First-principles data

r2SCAN+U gives Tl2Ni3F8 in C2/m, #12 (remark: the magnetic order is undecided) a magnetic moment of 0.46 μB/atom.

r2SCAN+rVV10 predicts that K2PdAs2 in Cmcm, #63 has a magnetic moment of 0.00 μB/atom.

r2SCAN+rVV10 gives Er3GaTe2 in Immm, #71 (remark: 4f moments left out) a magnetic moment of 0.00 μB/atom.

HSE06 gives niningerite (magnesium sulphide) a magnetic moment of 0.00 μB/atom.

vdW-DF3-opt2 gives HgPb2Sb2 in R-3m, #166 a magnetic moment of 0.00 μB/atom.

r2SCAN+rVV10 gives SrMg2Ga2N4 in Cm, #8 a magnetic moment of 0.00 μB/atom.

r2SCAN+rVV10 gives Rb2Sb4S7 in P21/c, #14 a magnetic moment of 0.00 μB/atom.

r²SCAN predicts that Ca3AlN3 in P63/m has a magnetic moment of 0.00 μB/atom.

r2SCAN+rVV10 predicts that Ba2W3O10 in C2/m has a magnetic moment of 0.00 μB/atom.

r2SCAN+rVV10 gives La4HgTe3 in Pm-3m, #221 a magnetic moment of 0.00 μB/atom.

r²SCAN predicts that SrMo2O4(AsO4)2 in P21/c, #14 has a magnetic moment of 0.00 μB/atom.

r²SCAN gives CaCu6Ge2 in C2/m, #12 a magnetic moment of 0.00 μB/atom.

r²SCAN gives Li2MnCrO4 in C2/m a magnetic moment of 0.00 μB/atom.

r²SCAN predicts that BaCdPF in P4/nmm, #129 has a magnetic moment of 0.00 μB/atom.

HSE06+D3 gives antimony(III) oxide in Pccn, #56 a magnetic moment of 0.00 μB/atom.

r2SCAN+rVV10 predicts that ordered CaTe0.25S0.75 in R3m, #160 has a magnetic moment of 0.00 μB/atom.